compound & space group & method & remark & energy of mixing from Sc2Zr3Co2 and Sc2Hf3Co2 in the C2/m structure [meV/atom] \\
\hline
Sc$_{4}$Hf$_{3}$Zr$_{3}$Co$_{4}$ & P$\bar{1}$, No. 2 & r2SCAN+rVV10 & doubtful: it includes the strain energy of another functional's geometry & 1.075 \\